DFT results

PET-OMat-S (machine-learned potential) run on SnIn2Au4Sb (No. 25) (remark: doubtful: the cell and its end members may not have kept one structure) finished: enthalpy of mixing ΔH_mix from the Pmm2 end members Au4In3Sb and Au4Sn3Sb = 2.634 meV per atom
HSE06 run on Au4InSn2Sb (Pmm2) (remark: doubtful: the cell and its end members may not have kept one structure) finished: enthalpy of mixing ΔH_mix from the Pmm2 end members Au4In3Sb and Au4Sn3Sb = 0.340 meV per atom